First-principles data

When a single In adatom on Si(100)-(2×1), with one Cl on each dimer atom is calculated with rev-vdW-DF2 (remark: the same calculation in r2SCAN+rVV10 missed its lab check on barriers), the hopping diffusion barrier in the easiest direction is 0.304 eV and the hopping diffusion barrier in the second easiest direction is 0.344 eV.